Calculated properties

At the HSE06 level, the complex formed by C replacing O and Sc replacing Hf (CO–ScHf) in monoclinic hafnium dioxide in P2_1/c, No. 14 (charge +2, spin 1/2, on the O site with 3 Hf at a mean 2.08 Å, about C1 symmetry, nucleus: O with 4 Hf at 2.11 to 2.29 Å, 2.54 Å from the atom with the most spin) shows a Fermi contact hyperfine coupling a_iso of ¹⁷O of -10.9 MHz, an electron–nuclear dipolar coupling constant T for ¹⁷O (A∥ = A_iso + 2T) of -2.89 MHz, an eQV_zz/h at the ¹⁷O nucleus of -1.05 MHz, an EFG asymmetry (V_xx − V_yy)/V_zz of 0.52, a net unpaired spin inside the atomic Voronoi polyhedron of 0.022 electrons and a s-projected spin magnetization within the atom's PAW sphere of 0.001 electrons.